First-principles data

ZrTiSiGe in Pm, uniaxial [010] strain of +1.6% / r2SCAN / density of states within about 0.4 eV of the Fermi level 0.368 states/eV per atom
LaIrSi3 in I4mm, (110) biaxial strain, ε = -0.75% / vdW-DF-cx / calculated band gap 0.00 eV; vs experiment: unstrained LaIrSi3 (I4mm): band gap 0 eV (a metal, no gap)
TaWS3Se in P3m1 / r2SCAN+rVV10 / density of states within about 0.2 eV of the Fermi level 0.389 states/eV per atom
BeHg3O4 in I-42m / TPSS (remark: doubtful: it includes the strain energy of another functional's geometry) / formation energy -0.76 eV/atom
NaCl-type indium antimonide / PBEsol / density of states within about 0.2 eV of the Fermi level 0.622 states/eV per atom / mean Fermi velocity 9.982 10⁵ m/s
Zr2CN in P4/mmm, uniaxial [100] strain of +0.75% / PBEsol (remark: without LO-TO splitting) / highest zone-center phonon frequency 520 cm-1
ordered Mg0.2Zn0.8O in R3m, +4.5% (0001) biaxial strain, out-of-plane dimension fixed / LDA / mean electron effective mass 0.13 m_e
KNaO in F-43m / PBE / calculated band gap 1.70 eV